Computed values

Within r2SCAN, Lu2N (#164) (on the lattice of Y2N) is found to have a DOS within ~0.2 eV of EF of 0.908 states/eV per atom, a mean Fermi velocity ⟨vF⟩ of 2.962 10⁵ m/s, a Drude plasma energy ħω_p averaged over directions of 3.312 eV, a free-carrier plasma energy in the ab plane of 3.447 eV, a ħω_p,c of 3.026 eV and a bulk resistivity × MFP, directional mean of 15.07 10⁻¹⁶ Ω m².

Within AM05, CsRhS2 (#166) is found to have a V/N of 21.7 Å3/atom.

Within HSE06, Pd2Au2Al (#139) (remark: doubtful: it includes the strain energy of another functional's geometry) is found to have an E_f of -0.61 eV per atom.

Ga2TeS (P-3m1) (+4.5% shear strain between [1-100] and [0001]) was studied in HSEsol, where its theoretical band-gap energy equals 1.41 eV.

Within CHGNet 0.3.0 (machine-learned potential), ZnSiPSb (Cc) (+1.5% biaxial strain in the (001) plane) is found to have a V/N of 23.7 Å3/atom.

Within r2SCAN, Ti4CuAgAl6 (C2/m) is found to have a lowest optical-branch frequency at the BZ center (negative for an imaginary mode) of 105.7 cm⁻¹.

Within HSE06, CdN6 (#5) is found to have a highest Γ-point phonon frequency of the simulation cell of 2237 cm⁻¹.

MgGa4O7 (#15) (at 6 GPa) was studied in PBEsol, where its V/N equals 11.8 Å3/atom.

PdAuAgIn (#119) was studied in AM05, where its DOS within ~0.2 eV of EF equals 0.380 states/eV per atom and its mean Fermi velocity ⟨vF⟩ equals 9.059 10⁵ m/s.

Within r2SCAN, Ag3Sb (#59) (+0.75% biaxial strain in the (010) plane) is found to have a DOS within ~0.2 eV of EF of 0.189 states/eV per atom, a strain energy per atom of 0.656 meV atom⁻¹ and an average in-plane stress (σxx + σyy)/2 (tensile > 0) of 0.767 GPa.

SiAsS (#2) (+2.4% uniaxial strain along [100]) was studied in vdW-DF3-opt1, where its V/N equals 22.8 Å3/atom.

MgLa2SnO6 (R-3) (+2.4% uniaxial strain along [0001]) was studied in PBEsol, where its lowest optical-branch frequency at the BZ center (negative for an imaginary mode) equals -66.93 cm⁻¹, its direction-averaged optical dielectric constant equals 4.665, its directionally averaged long-wavelength refractive index equals 2.160 and its Δn (ne − no) equals -0.074.

TaNbBi2O10 (#38) was studied in HISS, where its Debye temperature derived from elastic moduli equals 267.9 K.

CdMg3S2Te2 (Pm) was studied in PET-MAD-S 1.6 (machine-learned potential), where its E_f equals -1.14 eV per atom.

Within PBEsol, BaYZn (#123) is found to have a bulk modulus B0 of 30 GPa.

Within optB88-vdW, Ti3Pt2Ga (#123) is found to have a V/N of 15.6 Å3/atom.